Computed values

formula; space group; theory; result
LaMg2Sb2; I4/mmm; r2SCAN+rVV10; "V_zz at the La nucleus 4.04 ×10²¹ V/m²; asymmetry parameter η of the La EFG tensor 0.00; magnitude of C_Q(La) 20.1 MHz; highest La NQR frequency 4.32 MHz; V_zz at the Mg nucleus 0.20 ×10²¹ V/m²; asymmetry parameter η of the Mg EFG tensor 0.00"
KIr(PO4)2; C2/m, no. 12; DFT (r2SCAN); "V_zz at the K nucleus -2.14 ×10²¹ V/m²; asymmetry parameter η of the K EFG tensor 0.18; magnitude of C_Q(K) 3.12 MHz; highest K NQR frequency 1.57 MHz; V_zz at the P nucleus -5.49 ×10²¹ V/m²; asymmetry parameter η of the P EFG tensor 0.12"
Sr2Ni15Zn2; R-3m, no. 166; DFT (r2SCAN); "V_zz at the Sr nucleus 5.02 ×10²¹ V/m²; asymmetry parameter η of the Sr EFG tensor 0.00; magnitude of C_Q(Sr) 37.0 MHz; highest Sr NQR frequency 6.17 MHz; V_zz at the Zn nucleus 4.49 ×10²¹ V/m²; asymmetry parameter η of the Zn EFG tensor 0.00"
Pr2Ti3O8Cl2; Pbcn; DFT (r2SCAN); "V_zz at the Cl nucleus -3.64 ×10²¹ V/m²; asymmetry parameter η of the Cl EFG tensor 0.94; magnitude of C_Q(Cl) 7.19 MHz; highest Cl NQR frequency 4.09 MHz"